First-principles data

PuGe3 (space group Pm-3m) by PBEsol+SOC (remark: not the ground state) => calculated E_gap 0.00 eV
(100) Ti8Zn surface (space group I4/mmm), 8.6 Å thick film by r²SCAN => surface energy 2.20 J/m2
SrCd2Ge2 (space group I4/mmm) by HSE06 (remark: doubtful: it includes the strain energy of another functional's geometry) => ΔEf -0.32 eV atom⁻¹
VW2Si6 (space group I4/mmm), Ta-for-vanadium substitution, 1 of 4 replaced by SCAN+rVV10 => DOS near EF (about ±0.4 eV) 0.230 states/eV per atom
Ti2Sn (space group P63/mmc) by LDA => DOS near EF (about ±0.4 eV) 0.885 states/eV per atom
BaSr3Si8 (space group P-3m1) by r²SCAN => volumetric mass density 3.599 g/cc, ⟨dNN⟩ 2.671 Å, length of lattice vector a 7.993 Å, length of lattice vector c 5.211 Å, average distance d_avg from Ba to the 6 nearest atoms 3.247 Å, average distance d_avg from Sr to the 6 nearest atoms 3.189 Å
(101) Ti3Bi surface (space group I4/mcm), 11.8 Å thick film by r2SCAN+D3(BJ)+SOC => DOS near EF (about ±0.2 eV) 0.983 states/eV per atom
KAgCdS2 (space group P2/c), neutral vacancy on the Cd sublattice, periodic cell with 30 atoms by HSE06 => mean outward displacement of first-shell atoms from the defect site -0.091 Å, maximum change in position of a host atom 1.292 Å
K2MnH6 (space group Fm-3m) by PET-OMat-S (machine-learned potential) => speed of sound (longitudinal, polycrystalline) 3.881 km/s, transverse acoustic velocity vT in polycrystalline form 2.120 km/s, Debye temperature ΘD from the average sound velocity 282.7 K
(101) Lu2BiO2 surface (space group I4/mmm), 7.2 Å thick film by GGA-PBEsol (remark: doubtful) => work function 2.90 eV
face-centered cubic rhodium, vanadium on a lattice site, V doping level: 3.7% by HSE06 => DOS near EF (about ±0.4 eV) 0.830 states/eV per atom
Sc3MoO6 (space group R-3), Hf-for-Sc substitution, 1 of 12 replaced by SCAN+rVV10 => net spin magnetic moment per cell 11 μ_B, largest local magnetic moment (spin contribution) 2.394 μ_B